Calculated properties

* dehydrated a-SiO2 (strained, exposed Si sites, 1.4 free OH nm⁻²), C atom (bonded to H, O and 2 C) of intact adsorbed iPrOH, adsorbed at an areal density of 0.69/nm²: r2SCAN on r2SCAN+rVV10 geometries (remark: one small patch, and a learned potential made the glass; the surface is metastable, as it has a lower form; at best metastable, as a reacted form is lower) Bader charge of C (ground state) 0.37 e, Bader charge of C (with the core hole, counting its charge) -0.60 e, adsorbate's gain of Bader electrons with the core hole (which overstates the charge transfer) 0.11